{"formula": "Pd₅Co", "sg": "P4/mmm, No. 123", "case": "constrained to the Rh₅Co lattice", "xc": "PBEsol+DMFT", "maximum dynamically screened moment of a d shell in the paramagnetic state [μB]": 1.764, "largest instantaneous d-shell magnetic moment [μB]": 1.970}
{"formula": "Ta₄NbW", "sg": "C2/m, No. 12", "xc": "PBEsol+DMFT", "maximum dynamically screened moment of a d shell in the paramagnetic state [μB]": 0.109, "largest instantaneous d-shell magnetic moment [μB]": 1.727, "quasi-particle mass in units of the bare band mass": 1.024}
{"formula": "Zr₂Mo₂CN", "sg": "P2/m, No. 10", "xc": "PBEsol+DMFT", "maximum dynamically screened moment of a d shell in the paramagnetic state [μB]": 0.081, "largest instantaneous d-shell magnetic moment [μB]": 1.764, "quasi-particle mass in units of the bare band mass": 1.093}
{"formula": "Mo2Si3C5", "sg": "R3m", "case": "+1% biaxial strain in the (0001) plane", "xc": "PBEsol+DMFT", "maximum dynamically screened moment of a d shell in the paramagnetic state [μB]": 0.246, "largest instantaneous d-shell magnetic moment [μB]": 1.745, "quasi-particle mass in units of the bare band mass": 1.190}
{"formula": "Ag₂CrInO₄", "sg": "C2/m, No. 12", "xc": "PBEsol+DMFT", "remark": "not the ground state", "maximum dynamically screened moment of a d shell in the paramagnetic state [μB]": 2.949, "largest instantaneous d-shell magnetic moment [μB]": 3.082}
{"formula": "Pd₃PtAg₂S₆", "sg": "P-3m1, No. 164", "case": "P = 4 GPa", "xc": "PBEsol+DMFT", "maximum dynamically screened moment of a d shell in the paramagnetic state [μB]": 0.027, "largest instantaneous d-shell magnetic moment [μB]": 0.864}
{"formula": "Ba₂ZrMnO₆", "sg": "Fm-3m, No. 225", "xc": "PBEsol+DMFT", "remark": "not the ground state", "maximum dynamically screened moment of a d shell in the paramagnetic state [μB]": 2.970, "largest instantaneous d-shell magnetic moment [μB]": 3.171}
{"formula": "Ni₃Cu₂Pt", "sg": "C2/m, No. 12", "xc": "PBEsol+DMFT", "maximum dynamically screened moment of a d shell in the paramagnetic state [μB]": 0.376, "largest instantaneous d-shell magnetic moment [μB]": 1.031, "quasi-particle mass in units of the bare band mass": 2.220}
{"formula": "Ni2PdPt3Sb6", "sg": "R-3", "xc": "PBEsol+DMFT", "maximum dynamically screened moment of a d shell in the paramagnetic state [μB]": 0.089, "largest instantaneous d-shell magnetic moment [μB]": 0.971, "quasi-particle mass in units of the bare band mass": 1.119}
{"formula": "HfNi₂Si₂", "sg": "I4/mmm, No. 139", "xc": "PBEsol+DMFT", "maximum dynamically screened moment of a d shell in the paramagnetic state [μB]": 0.038, "largest instantaneous d-shell magnetic moment [μB]": 0.963, "quasi-particle mass in units of the bare band mass": 1.133}
{"formula": "MoSe₂", "sg": "P6₃mc, No. 186", "xc": "PBEsol+DMFT", "maximum dynamically screened moment of a d shell in the paramagnetic state [μB]": 0.059, "largest instantaneous d-shell magnetic moment [μB]": 1.796, "quasi-particle mass in units of the bare band mass": 1.121}
{"formula": "Cu2Sb-type MnAlGe", "case": "P = 10 GPa", "xc": "PBEsol+DMFT", "maximum dynamically screened moment of a d shell in the paramagnetic state [μB]": 1.885, "largest instantaneous d-shell magnetic moment [μB]": 2.523}
{"formula": "TiIrAg₂", "sg": "P4/mmm, No. 123", "xc": "PBEsol+DMFT", "maximum dynamically screened moment of a d shell in the paramagnetic state [μB]": 0.456, "largest instantaneous d-shell magnetic moment [μB]": 1.642, "quasi-particle mass in units of the bare band mass": 1.345}
{"formula": "CoCu2", "sg": "C2/m", "xc": "PBEsol+DMFT", "maximum dynamically screened moment of a d shell in the paramagnetic state [μB]": 1.123, "largest instantaneous d-shell magnetic moment [μB]": 1.656, "quasi-particle mass in units of the bare band mass": 3.354}
{"formula": "Hf₂MoPd", "sg": "P4/mmm, No. 123", "xc": "PBEsol+DMFT", "maximum dynamically screened moment of a d shell in the paramagnetic state [μB]": 0.130, "largest instantaneous d-shell magnetic moment [μB]": 1.713, "quasi-particle mass in units of the bare band mass": 1.066}
{"formula": "Nb3Sb", "sg": "Pm-3n", "case": "at 4 GPa", "xc": "PBEsol+DMFT", "maximum dynamically screened moment of a d shell in the paramagnetic state [μB]": 0.013, "largest instantaneous d-shell magnetic moment [μB]": 1.735, "quasi-particle mass in units of the bare band mass": 1.107}
{"formula": "MoTe₂", "sg": "P-6m2, No. 187", "case": "ε_biax = +3% in the (0001) plane", "xc": "PBEsol+DMFT", "maximum dynamically screened moment of a d shell in the paramagnetic state [μB]": 0.048, "largest instantaneous d-shell magnetic moment [μB]": 1.806}
{"formula": "ordered LaZr₀.₅Ti₀.₅Ge", "sg": "Immm, No. 71", "xc": "PBEsol+DMFT", "maximum dynamically screened moment of a d shell in the paramagnetic state [μB]": 0.523, "largest instantaneous d-shell magnetic moment [μB]": 1.685, "quasi-particle mass in units of the bare band mass": 1.146}
{"formula": "YCoSi2", "sg": "Cmcm", "case": "on the lattice of LaCoSi2", "xc": "PBEsol+DMFT", "maximum dynamically screened moment of a d shell in the paramagnetic state [μB]": 0.333, "largest instantaneous d-shell magnetic moment [μB]": 1.395, "quasi-particle mass in units of the bare band mass": 1.511}
{"formula": "SrNi₂In₃", "sg": "P6/mmm, No. 191", "xc": "PBEsol+DMFT", "maximum dynamically screened moment of a d shell in the paramagnetic state [μB]": 0.082, "largest instantaneous d-shell magnetic moment [μB]": 0.934, "quasi-particle mass in units of the bare band mass": 1.222}
{"formula": "CoNi₅", "sg": "Cmmm, No. 65", "xc": "PBEsol+DMFT", "maximum dynamically screened moment of a d shell in the paramagnetic state [μB]": 1.372, "largest instantaneous d-shell magnetic moment [μB]": 1.782, "quasi-particle mass in units of the bare band mass": 2.684}
{"formula": "Ta₅Nb₂", "sg": "R-3m, No. 166", "xc": "PBEsol+DMFT", "maximum dynamically screened moment of a d shell in the paramagnetic state [μB]": 0.119, "largest instantaneous d-shell magnetic moment [μB]": 1.734, "quasi-particle mass in units of the bare band mass": 1.034}
{"formula": "FeSbAs", "sg": "Pmn21", "xc": "PBEsol+DMFT", "maximum dynamically screened moment of a d shell in the paramagnetic state [μB]": 0.577, "largest instantaneous d-shell magnetic moment [μB]": 1.738, "quasi-particle mass in units of the bare band mass": 1.727}
{"formula": "Cr4PtGaS8", "sg": "F-43m", "xc": "PBEsol+DMFT", "maximum dynamically screened moment of a d shell in the paramagnetic state [μB]": 3.105, "largest instantaneous d-shell magnetic moment [μB]": 3.344}